{"compound": "interstitial Cl at the NiSi(212)/Si(001) interface", "system": "1.69 x 10^14 cm^-2", "method": "HSE", "remark": "another sort of site lies lower; the contact is strongly strained; an idealized interface; the same calculation in r2SCAN failed its lab check", "segregation energy (from the interior of Si) [eV]": -2.14, "segregation energy (from the interior of NiSi) [eV]": -4.22, "partition energy (inside NiSi less inside Si) [eV]": 2.09}